Computed values

Task: estimate the DFT (r2SCAN) result for KCd2Zn2P3 [R-3m].
Answer: atomic volume 22.4 Å³ per atom

Task: estimate the r2SCANh result for Na2CdSiS4 [Pmn21] (no spin).
Answer: atomic volume 24.3 Å³ per atom

Q: What does DFT (r2SCAN) give for trigonal Nb₄W₂Mo₃ [P3̄m1]?
A: The atomic volume is 16.6 Å³ per atom.

Task: estimate the DFT (r2SCAN) result for monoclinic Ba₂Ti₆O₁₃ [C2/m].
Answer: atomic volume 12.7 Å³ per atom